We ran r²SCAN on the (110) surface of tetragonal Zr3Ti2Zn (No. 123) (thickness t = 8.6 Å) and found that its WF is 4.0 eV. When a free-standing 2D crystal of monoclinic NbWMoSe6 (No. 8) (2 monolayers) is calculated with optB88-vdW, the WF is 5.6 eV. When the (110) surface of tetragonal Au2AgZn (No. 123) (thickness t = 4.2 Å) is calculated with HSE12s (remark: doubtful), the WF is 4.4 eV. We ran DFT-LDA on a (001) film of Y2Sb (about 8 Å thick, with Lu for the outermost Y) and found that its WF is 3.1 eV. When the (110) surface of B2 zirconium cobalt (thickness t = 6.7 Å) is calculated with GGA-PBEsol (remark: not the ground state), the WF is 3.9 eV. When the (10-11) surface of Ir2Cu3 (R-3m) (6.9 Å film) is calculated with SOGGA, the WF is 4.9 eV. When the (100) surface of tetragonal CaIrGa3 (No. 107) (thickness t = 8.4 Å) is calculated with GGA-PBEsol, the WF is 3.5 eV. We ran GGA-PBEsol on the (110) surface of tetragonal ScFeAl2 (No. 123) (thickness t = 6.2 Å) and found that its WF is 3.9 eV. We ran r2SCAN+rVV10 on the (110) surface of cubic LiZrPtGa (No. 216) (thickness t = 6.7 Å) and found that its WF is 3.3 eV. We ran HSE12s on a (101)-oriented film of Zr5Ga3 (ca. 7 Å thick, outermost gallium exchanged for aluminum) and found that its WF is 3.8 eV. We ran WC on the (10-11) surface of hexagonal NbCu2 (No. 191) (thickness t = 10.5 Å) and found that its WF is 4.3 eV. We ran HSE on the (010) surface of orthorhombic V2Rh3 (No. 71) (thickness t = 3.6 Å) (remark: doubtful) and found that its WF is 4.4 eV. We ran mTASK on the (110) surface of tetragonal YCuP (No. 109) (thickness t = 4.1 Å) and found that its WF is 2.6 eV. We ran HSE12s on the (311) surface of Ta (Im-3m) (6.4 Å film) and found that its WF is 3.9 eV. When Ta (body-centered cubic, Im-3m) is measured, the work function is 4.12 eV (thermionic). When the (100) surface of tetragonal V7Pt (No. 139) (thickness t = 6.3 Å) is calculated with r²SCAN, the WF is 4.8 eV. We ran r2SCAN+D3(BJ) on the (010) surface of orthorhombic InAlBSb3 (No. 44) (thickness t = 6.2 Å) (remark: doubtful) and found that its WF is 4.8 eV. We ran GGA-PBEsol on a (0001)-oriented film of tricopper silicide (ca. 8 Å thick, outermost copper exchanged for gold) (remark: doubtful) and found that its WF is 5.1 eV. When the (100) surface of orthorhombic Nb5Sn (No. 65) (thickness t = 9.2 Å) is calculated with r²SCAN, the WF is 4.6 eV. When the (110) surface of cubic ZrAuGa (No. 216) (thickness t = 13.2 Å) is calculated with GGA-PBEsol, the WF is 4.0 eV. When a (10-10)-oriented film of Ta2Co3Sn (~13 Å thick, indexed on the ordered crystal's axes) is calculated with r²SCAN, the WF is 4.5 eV. We ran GGA-PBEsol on a (10-10)-oriented film of ordered TaW4.5Mo0.5 (around 8 Å thick, {211} surface in the parent cubic setting, substitutional Co on the outermost W sites) and found that its WF is 4.4 eV. We ran r²SCAN on the (100) surface of tetragonal ZrTaCoSi2 (No. 119) (thickness t = 5.7 Å) (remark: doubtful) and found that its WF is 4.2 eV. When the (100) surface of orthorhombic Y2Co2Ga (No. 65) (thickness t = 3.7 Å) is calculated with r²SCAN (remark: doubtful), the WF is 3.1 eV. We ran DFT-LDA on the (10-10) surface of trigonal NbMo2 (No. 164) (thickness t = 11.6 Å) and found that its WF is 3.7 eV.